Simulation summary

MgPdF$_4$ (Cmmm, #65) by DFT-r2SCAN (remark: doubtful: it includes the strain energy of another functional's geometry) → formation energy -2.44 eV per atom
YScGa$_2$N$_4$ (I-4, #82) by DFT-PBEsol → formation energy -1.05 eV per atom
BiSb (P63/mmc) by DFT-PBEsol → formation energy 0.08 eV per atom
SnTe (Cmcm, #63) by PW91 (remark: doubtful: it includes the strain energy of another functional's geometry) → formation energy -0.24 eV per atom [experiment: SnTe (Fm-3m): formation enthalpy -60.7 kJ/mol (298 K)]
K$_2$LiInCl$_6$ (P4/mmm, #123) by PET-OMat-S (machine-learned potential) → formation energy -1.71 eV per atom
Mn$_2$PI (P-6m2, #187) by PW91 (remark: not the ground state) → formation energy -0.16 eV per atom
ordered Cd$_{0.25}$Zn$_{0.75}$O (Pm, #6) by DFT-PBEsol → formation energy -1.35 eV per atom
GaAl5N6 (P3m1) by PBE+D3(BJ) (remark: doubtful: it includes the strain energy of another functional's geometry) → formation energy -1.25 eV per atom